NiCoRh8 [P2/m, #10]; DFT-PBEsol; E_f: 0.03 eV per atom